Computed values

PBEsol predicts that PtRh2Ir (I-4m2, tetragonal) has a frequency of the lowest Γ-point optical mode (negative values denote imaginary frequencies) of 149.3 1/cm, a basal-plane ρ_e-ph at room temperature of 6.759 μΩ·cm, a phonon-induced electrical resistivity in the c direction at room temperature of 8.089 μΩ·cm, a λ_ep of 0.386 and an electron mean free path at room temperature of 6.728 nm.
HSE06 predicts that CaCo2SiPb (I4mm, tetragonal) (remark: without LO-TO splitting) has a highest phonon wavenumber at q = 0 (without LO–TO splitting) of 415 1/cm.
HSE06 gives AgRhMg6 (I4/mmm, tetragonal) a calculated band gap E_g of 0.00 eV.
r2SCAN gives Pt3SiGe (Cmcm, orthorhombic) an avg. distance from Si to its 7 NNs of 2.495 angstrom.